Relaxed structures from a DFT study of Cd on Al's site at the Al core of the 30° Shockley partial in AlSb (F-43m)

They can include metastable forms and reference structures, such as a clean host or a free molecule. Learned potentials proposed many of the starting structures, and made any amorphous part.

The defect in the dipole's cell (Al287CdSb288, charge -1), relaxed in r2SCAN:
576
Lattice="23.3494 -21.4254 1.0394 22.1577 21.4254 -0.9375 0 0 17.4789" pbc="T T T"
Sb 13.613 10.255 -0.408
Al 16.163 11.121 -0.256
Al 31.293 11.139 -0.328
Sb 18.733 6.682 -0.215
Sb 26.312 6.666 -0.18
Al 21.262 7.563 -0.178
Al 28.827 7.551 -0.238
Sb 21.231 10.237 -0.192
Sb 28.79 10.224 -0.241
Al 23.756 11.122 -0.185
Sb 16.192 13.791 -0.229
Al 18.724 14.698 -0.151
Al 26.273 14.688 -0.178
Al 18.803 4.011 -0.143
Al 26.389 3.992 -0.121
Sb 23.756 13.798 -0.146
Sb 26.301 17.364 -0.095
Al 24.002 0.431 0.036
Al 16.573 0.459 0.045
Sb 18.82 17.374 -0.044
Al 21.346 18.279 -0.022
Sb 14.118 -0.486 0.134
Al 14.14 -3.167 0.298
Al 29.255 -3.12 0.251
Sb 34.478 -3.898 0.387
Al 11.684 -6.867 0.501
Al 34.453 -6.599 0.506
Sb 11.712 -4.237 0.508
Sb 9.135 -7.631 0.643
Al 6.644 -3.149 0.773
Al 37.057 -3.075 0.916
Sb 6.699 -0.456 0.934
Al 4.249 0.486 1.048
Sb 44.908 -0.463 1.176
Al 42.404 0.444 1.238
Sb 4.61 3.144 1.322
Sb 37.211 -0.405 1.377
Al 7.176 4.016 1.394
Sb 7.239 6.695 1.493
Al 37.58 4.094 1.634
Sb 37.616 6.754 1.667
Al 9.791 7.556 1.698
Sb 12.441 3.076 1.824
Sb 35.076 3.257 1.812
Al 32.585 7.622 1.81
Sb 32.565 10.283 1.835
Al 12.349 11.182 1.753
Al 14.969 4.008 1.949
Sb 14.913 6.684 1.864
Sb 30.095 6.676 1.939
Sb 17.438 10.233 1.939
Sb 10.438 -0.668 1.997
Al 30.163 3.997 2.002
Sb 22.529 6.669 2.014
Al 17.454 7.561 1.96
Al 25.05 7.554 2.006
Sb 25.015 10.227 1.995
Al 19.968 11.127 1.994
Al 27.532 11.112 1.952
Sb 19.984 13.802 2.034
Sb 27.523 13.784 1.987
Sb 32.749 -0.452 2.116
Sb 20.078 3.11 2.064
Sb 27.654 3.105 2.069
Al 22.601 3.996 2.078
Al 22.51 14.695 2.053
Al 25.093 18.28 2.123
Sb 25.302 -0.46 2.217
Al 20.239 0.444 2.24
Al 27.816 0.432 2.177
Sb 22.576 17.371 2.153
Sb 17.73 -0.449 2.29
Al 12.822 0.451 2.252
Sb 20.405 -18.298 2.404
Al 22.921 -17.392 2.364
Sb 22.993 -14.714 2.444
Al 22.988 -6.689 2.447
Sb 22.921 -4.016 2.374
Al 17.874 -3.122 2.401
Al 25.443 -3.13 2.379
Al 17.971 -13.803 2.512
Al 25.519 -13.823 2.452
Sb 17.975 -11.132 2.537
Sb 25.547 -11.145 2.481
Al 28.08 -10.257 2.526
Al 20.491 -10.248 2.485
Sb 20.467 -7.574 2.466
Sb 28.073 -7.58 2.495
Sb 15.373 -4.03 2.498
Sb 30.567 -4.008 2.469
Al 33.103 -3.081 2.506
Al 15.417 -6.705 2.551
Al 30.609 -6.684 2.571
Al 10.4 -3.282 2.619
Al 35.071 0.712 2.619
Sb 33.169 -11.173 2.683
Al 12.933 -10.287 2.678
Sb 12.918 -7.623 2.712
Sb 35.721 -7.548 2.729
Al 7.874 -6.756 2.842
Sb 7.889 -4.092 2.905
Al 38.275 -6.699 2.976
Al 8.165 0.46 3.003
Sb 38.332 -4.02 3.087
Al 40.894 -3.146 3.176
Sb 3.086 -0.461 3.243
Al 0.591 0.456 3.309
Sb 41.156 -0.473 3.408
Al 38.653 0.394 3.517
Sb 8.502 3.086 3.562
Sb 38.803 3.1 3.762
Al 11.079 3.917 3.941
Sb 11.076 6.62 3.913
Al 36.363 7.615 3.87
Al 33.872 4.174 4.007
Sb 33.827 6.816 4
Al 13.612 7.558 4.025
Sb 13.615 10.252 3.965
Al 31.307 11.139 4.04
Al 28.834 7.564 4.129
Sb 28.797 10.237 4.127
Al 16.157 11.135 4.106
Sb 16.178 13.816 4.137
Sb 16.256 3.112 4.175
Sb 31.427 3.103 4.175
Al 18.795 3.993 4.232
Al 26.389 3.995 4.247
Sb 18.731 6.664 4.157
Sb 26.32 6.669 4.188
Al 21.259 7.556 4.194
Sb 21.236 10.23 4.178
Al 23.76 11.122 4.185
Sb 23.773 13.799 4.223
Al 18.718 14.698 4.22
Al 26.292 14.694 4.19
Al 31.527 0.404 4.326
Sb 23.875 3.107 4.273
Sb 18.779 17.375 4.326
Sb 26.355 17.374 4.273
Al 21.313 18.278 4.345
Sb 21.535 -0.455 4.414
Sb 29.022 -0.462 4.407
Al 24.04 0.437 4.392
Al 16.407 0.45 4.443
Sb 24.168 -18.29 4.544
Al 21.652 -3.126 4.547
Al 19.146 -17.402 4.604
Al 26.702 -17.385 4.555
Sb 26.781 -14.708 4.641
Al 21.729 -13.824 4.637
Sb 24.256 -7.58 4.64
Sb 19.143 -4.019 4.583
Sb 26.729 -4.023 4.582
Al 29.259 -3.126 4.621
Sb 13.878 -0.468 4.562
Sb 19.212 -14.72 4.679
Al 29.321 -13.82 4.708
Sb 21.748 -11.146 4.667
Sb 29.361 -11.138 4.725
Al 16.716 -10.254 4.733
Al 24.273 -10.256 4.662
Sb 16.693 -7.584 4.72
Al 19.205 -6.691 4.652
Al 26.787 -6.697 4.665
Al 14.097 -3.138 4.673
Sb 14.21 -11.155 4.833
Al 31.903 -10.246 4.843
Sb 31.919 -7.552 4.783
Sb 34.485 -3.903 4.767
Al 11.623 -6.693 4.879
Al 34.459 -6.607 4.881
Sb 11.589 -3.996 4.893
Sb 9.128 -7.617 5.013
Al 6.717 -3.155 5.139
Sb 6.981 -0.472 5.244
Al 35.119 0.713 5.236
Al 37.073 -3.102 5.26
Al 4.45 0.455 5.38
Sb 44.822 -0.463 5.569
Sb 37.432 -0.475 5.733
Al 42.319 0.444 5.651
Sb 4.641 3.128 5.681
Al 7.196 4.006 5.744
Sb 7.25 6.688 5.851
Al 37.607 4.077 5.966
Sb 37.626 6.741 6.031
Sb 35.116 3.232 6.137
Al 9.797 7.554 6.061
Al 12.348 11.18 6.125
Sb 12.399 3.049 6.216
Sb 14.9 6.664 6.238
Al 32.579 7.626 6.211
Sb 32.563 10.286 6.217
Al 14.946 3.982 6.328
Al 30.152 4.002 6.342
Sb 30.087 6.68 6.308
Al 17.445 7.549 6.323
Sb 17.435 10.222 6.292
Al 27.531 11.107 6.324
Sb 20.084 3.111 6.435
Sb 27.645 3.105 6.437
Al 22.606 3.996 6.448
Sb 22.531 6.669 6.385
Al 25.052 7.552 6.373
Sb 25.013 10.225 6.367
Al 19.966 11.121 6.358
Sb 19.988 13.796 6.395
Sb 27.517 13.778 6.366
Al 22.514 14.694 6.413
Sb 32.96 -0.396 6.472
Sb 22.584 17.37 6.498
Al 25.101 18.284 6.471
Sb 17.759 -0.455 6.592
Sb 25.269 -0.464 6.606
Al 20.261 0.444 6.574
Al 27.772 0.431 6.578
Al 22.906 -17.392 6.737
Sb 22.915 -4.019 6.745
Al 25.434 -3.134 6.743
Sb 20.384 -18.299 6.778
Sb 22.985 -14.715 6.816
Al 25.511 -13.816 6.824
Sb 20.463 -7.576 6.841
Al 22.983 -6.692 6.818
Sb 15.376 -4.037 6.84
Sb 30.588 -3.987 6.835
Al 17.876 -3.126 6.757
Al 12.665 0.432 6.804
Al 17.975 -13.806 6.878
Sb 17.975 -11.134 6.91
Sb 25.546 -11.139 6.851
Al 28.081 -10.251 6.899
Al 20.491 -10.25 6.857
Sb 28.081 -7.571 6.864
Al 15.423 -6.71 6.906
Al 30.619 -6.67 6.942
Al 33.13 -3.048 6.884
Al 12.931 -10.288 7.014
Sb 12.921 -7.627 7.007
Sb 33.169 -11.176 7.053
Sb 35.714 -7.55 7.107
Al 7.867 -6.766 7.223
Al 10.374 -3.277 7.197
Sb 7.867 -4.106 7.316
Al 38.266 -6.697 7.358
Sb 38.306 -4.017 7.456
Sb 3.128 -0.455 7.532
Al 40.867 -3.14 7.56
Al 0.626 0.455 7.623
Al 8.003 0.488 7.56
Sb 10.371 -0.66 7.813
Sb 41.054 -0.46 7.833
Al 38.542 0.464 7.994
Sb 8.463 3.115 7.954
Sb 38.783 3.144 8.147
Al 36.359 7.618 8.231
Al 11.056 3.93 8.323
Sb 11.066 6.627 8.286
Sb 13.613 10.249 8.334
Al 33.872 4.05 8.356
Sb 33.852 6.725 8.357
Al 13.606 7.559 8.395
Al 31.292 11.14 8.411
Sb 16.277 3.115 8.543
Sb 31.392 3.129 8.534
Sb 18.732 6.682 8.527
Al 28.826 7.551 8.502
Sb 28.79 10.224 8.499
Al 16.163 11.114 8.463
Sb 16.196 13.782 8.485
Al 31.612 0.464 8.622
Sb 23.872 3.103 8.646
Al 18.803 4.012 8.599
Al 26.388 3.992 8.62
Sb 26.311 6.665 8.561
Al 21.262 7.563 8.563
Sb 21.231 10.236 8.55
Al 23.755 11.122 8.556
Sb 23.756 13.797 8.596
Al 18.724 14.697 8.58
Al 26.273 14.687 8.562
Sb 26.301 17.363 8.648
Sb 29.097 -0.453 8.74
Sb 18.813 17.373 8.673
Al 21.341 18.278 8.698
Sb 21.489 -0.455 8.796
Al 24.002 0.431 8.776
Al 16.573 0.459 8.785
Sb 24.176 -18.292 8.902
Al 26.71 -17.389 8.91
Sb 26.72 -4.019 8.941
Al 21.642 -3.126 8.919
Sb 14.118 -0.486 8.875
Al 19.142 -17.4 8.985
Sb 26.784 -14.713 9.001
Al 21.726 -13.825 9.01
Sb 21.749 -11.147 9.037
Al 24.273 -10.257 9.033
Sb 24.258 -7.581 9.008
Al 19.192 -6.689 9.023
Al 26.786 -6.694 9.032
Sb 19.128 -4.014 8.955
Al 14.141 -3.167 9.039
Al 29.246 -3.124 8.973
Sb 19.209 -14.719 9.052
Al 29.325 -13.834 9.07
Sb 29.359 -11.149 9.092
Al 16.704 -10.254 9.102
Sb 16.677 -7.581 9.093
Sb 34.464 -3.904 9.15
Sb 14.187 -11.136 9.199
Al 31.899 -10.252 9.213
Sb 31.912 -7.558 9.154
Al 11.683 -6.866 9.242
Sb 11.712 -4.236 9.25
Al 34.449 -6.607 9.26
Sb 9.134 -7.63 9.383
Al 6.644 -3.15 9.515
Al 37.047 -3.083 9.649
Sb 6.699 -0.457 9.674
Al 4.248 0.484 9.788
Sb 44.898 -0.465 9.91
Al 42.392 0.437 9.99
Sb 37.209 -0.42 10.144
Sb 4.608 3.141 10.062
Al 7.175 4.013 10.133
Sb 7.237 6.691 10.233
Al 37.576 4.083 10.362
Sb 37.615 6.747 10.398
Al 9.789 7.553 10.437
Al 32.585 7.621 10.543
Al 12.344 11.184 10.493
Sb 12.441 3.077 10.564
Sb 35.073 3.244 10.555
Sb 14.912 6.686 10.605
Sb 32.565 10.282 10.571
Sb 10.437 -0.668 10.738
Al 14.969 4.01 10.69
Al 30.162 3.997 10.743
Sb 30.094 6.676 10.678
Al 17.45 7.572 10.698
Al 25.049 7.554 10.747
Sb 17.43 10.247 10.675
Sb 25.013 10.228 10.737
Al 19.962 11.134 10.732
Al 27.531 11.112 10.693
Sb 27.521 13.784 10.729
Sb 20.078 3.113 10.806
Sb 27.654 3.103 10.807
Al 22.601 3.997 10.819
Sb 22.528 6.67 10.756
Sb 19.975 13.809 10.774
Al 22.502 14.699 10.791
Sb 32.743 -0.465 10.859
Al 27.817 0.429 10.918
Sb 22.56 17.374 10.886
Al 25.081 18.28 10.86
Sb 25.303 -0.461 10.955
Sb 17.731 -0.449 11.03
Al 20.239 0.445 10.981
Al 12.821 0.451 10.992
Sb 20.4 -18.303 11.143
Al 22.916 -17.396 11.102
Sb 22.922 -4.017 11.111
Al 17.876 -3.122 11.142
Al 25.445 -3.132 11.113
Sb 22.988 -14.719 11.183
Al 17.969 -13.806 11.25
Al 25.514 -13.828 11.191
Sb 25.54 -11.151 11.22
Al 20.49 -10.249 11.224
Sb 20.466 -7.576 11.204
Sb 28.06 -7.59 11.232
Al 22.987 -6.69 11.185
Sb 15.375 -4.03 11.238
Sb 30.517 -4.021 11.191
Sb 17.974 -11.134 11.274
Al 28.071 -10.265 11.265
Al 15.418 -6.705 11.29
Al 30.593 -6.696 11.311
Al 33.039 -3.105 11.253
Sb 33.165 -11.179 11.425
Al 12.933 -10.288 11.417
Al 10.399 -3.282 11.361
Al 35.062 0.701 11.384
Sb 12.919 -7.624 11.452
Sb 35.721 -7.551 11.474
Al 7.872 -6.756 11.583
Sb 7.887 -4.092 11.648
Al 38.286 -6.704 11.686
Sb 38.358 -4.065 11.74
Al 8.163 0.46 11.744
Al 40.872 -3.161 11.892
Sb 3.08 -0.462 11.981
Al 0.583 0.452 12.047
Sb 41.141 -0.483 12.151
Al 38.649 0.418 12.294
Sb 8.502 3.086 12.302
Sb 38.81 3.124 12.491
Al 36.366 7.612 12.606
Al 11.078 3.918 12.681
Al 33.867 4.184 12.74
Sb 11.076 6.62 12.653
Sb 33.826 6.824 12.733
Sb 13.613 10.257 12.706
Al 13.61 7.564 12.765
Al 31.308 11.138 12.777
Al 16.152 11.153 12.848
Sb 16.256 3.115 12.915
Sb 31.427 3.103 12.913
Sb 18.726 6.674 12.897
Sb 26.321 6.669 12.928
Al 21.256 7.561 12.933
Al 28.835 7.564 12.868
Sb 21.23 10.237 12.918
Sb 28.797 10.237 12.867
Al 23.755 11.126 12.925
Sb 16.165 13.832 12.879
Al 26.286 14.695 12.93
Sb 23.877 3.106 13.012
Al 18.794 4.001 12.972
Al 26.391 3.994 12.986
Sb 23.765 13.803 12.963
Al 18.704 14.709 12.961
Sb 26.343 17.376 13.012
Sb 29.025 -0.463 13.147
Al 24.042 0.436 13.132
Al 31.532 0.404 13.069
Sb 18.758 17.385 13.063
Al 21.293 18.277 13.082
Sb 21.537 -0.455 13.153
Al 16.408 0.452 13.182
Sb 24.161 -18.294 13.282
Al 19.148 -17.39 13.342
Al 26.695 -17.391 13.294
Sb 19.147 -4.018 13.322
Sb 26.72 -4.025 13.322
Al 21.657 -3.126 13.288
Sb 13.879 -0.467 13.302
Sb 19.216 -14.711 13.418
Sb 26.774 -14.716 13.38
Al 21.731 -13.82 13.377
Al 29.312 -13.831 13.447
Sb 21.748 -11.142 13.406
Al 24.272 -10.256 13.402
Sb 24.254 -7.581 13.379
Al 19.206 -6.691 13.391
Al 26.783 -6.698 13.405
Al 14.098 -3.137 13.413
Al 29.247 -3.129 13.361
Sb 29.346 -11.153 13.464
Al 16.718 -10.254 13.471
Sb 16.695 -7.583 13.459
Sb 31.893 -7.583 13.519
Sb 34.362 -3.944 13.462
Sb 14.212 -11.157 13.569
Al 31.885 -10.265 13.583
Al 11.624 -6.694 13.619
Al 34.413 -6.609 13.607
Sb 11.59 -3.997 13.633
Sb 9.129 -7.618 13.752
Al 6.708 -3.156 13.878
Cd 37.012 -3.107 13.993
Sb 6.976 -0.473 13.983
Al 35.145 0.739 14.001
Al 4.445 0.454 14.118
Sb 44.818 -0.464 14.309
Al 42.313 0.44 14.39
Sb 4.639 3.127 14.421
Sb 37.451 -0.384 14.513
Al 7.194 4.006 14.483
Sb 7.249 6.687 14.59
Al 37.608 4.082 14.704
Sb 37.627 6.747 14.77
Al 9.796 7.556 14.801
Sb 35.105 3.263 14.875
Al 32.581 7.628 14.948
Al 12.347 11.199 14.861
Sb 12.4 3.051 14.956
Sb 14.9 6.668 14.978
Sb 30.089 6.68 15.048
Sb 17.427 10.237 15.039
Sb 32.564 10.287 14.955
Al 14.946 3.985 15.068
Al 30.154 4.003 15.081
Sb 22.531 6.67 15.122
Al 17.441 7.561 15.066
Al 25.052 7.553 15.112
Sb 25.012 10.226 15.104
Al 19.961 11.128 15.1
Al 27.53 11.108 15.063
Sb 19.98 13.804 15.135
Sb 27.516 13.779 15.103
Sb 32.972 -0.396 15.207
Sb 20.084 3.113 15.172
Sb 27.647 3.104 15.177
Al 22.606 3.998 15.187
Al 22.506 14.698 15.155
Sb 22.568 17.375 15.241
Al 25.09 18.285 15.212
Sb 17.761 -0.455 15.331
Sb 25.272 -0.464 15.347
Al 20.262 0.445 15.313
Al 27.775 0.429 15.318
Sb 20.38 -18.299 15.516
Al 22.901 -17.393 15.477
Sb 22.919 -4.018 15.488
Al 17.878 -3.126 15.496
Al 25.44 -3.134 15.489
Al 12.665 0.433 15.543
Sb 22.984 -14.714 15.555
Al 17.976 -13.799 15.617
Al 25.51 -13.817 15.564
Sb 17.976 -11.128 15.65
Sb 25.544 -11.14 15.591
Al 28.077 -10.253 15.638
Al 20.493 -10.246 15.597
Sb 20.465 -7.573 15.581
Sb 28.076 -7.574 15.605
Al 15.424 -6.71 15.645
Al 22.986 -6.69 15.56
Sb 15.378 -4.036 15.579
Sb 30.563 -3.988 15.585
Al 33.102 -3.058 15.592
Sb 12.923 -7.629 15.746
Al 30.613 -6.671 15.677
Sb 33.171 -11.175 15.791
Al 12.933 -10.291 15.752
Sb 35.716 -7.532 15.831
Al 10.373 -3.277 15.935
Al 7.867 -6.767 15.961
Al 38.273 -6.675 16.121
Sb 7.864 -4.106 16.053
Sb 38.355 -4.026 16.275
Al 40.87 -3.144 16.328
Sb 3.127 -0.454 16.273
Al 8.002 0.488 16.298
Al 0.625 0.456 16.361
Sb 10.37 -0.66 16.55
Sb 41.057 -0.455 16.579
Al 38.562 0.527 16.721
Sb 8.463 3.116 16.693
Sb 38.797 3.191 16.9
Sb 11.066 6.63 17.026
Al 36.362 7.62 16.972
Al 11.056 3.932 17.063
Al 33.867 4.065 17.093
Sb 33.851 6.737 17.1
Al 13.606 7.564 17.134
Al 31.617 0.462 17.346
Sb 16.277 3.115 17.281
Sb 31.394 3.129 17.274
Sb 23.873 3.103 17.385
Sb 21.489 -0.454 17.534
Sb 29.101 -0.452 17.483
Sb 24.175 -18.291 17.641
Al 26.709 -17.388 17.649
Al 19.155 -17.38 17.725
Sb 26.785 -14.711 17.74
Al 21.733 -13.816 17.749
Sb 24.262 -7.577 17.75
Sb 19.129 -4.013 17.695
Sb 26.727 -4.016 17.694
Al 21.643 -3.125 17.659
Sb 19.217 -14.703 17.791
Al 29.326 -13.831 17.809
Sb 21.754 -11.139 17.777
Sb 29.361 -11.146 17.831
Al 16.706 -10.252 17.843
Al 24.277 -10.252 17.774
Sb 16.678 -7.579 17.833
Al 19.193 -6.688 17.764
Al 26.791 -6.691 17.774
Sb 14.189 -11.134 17.94
Al 31.901 -10.247 17.949
Sb 31.916 -7.553 17.89
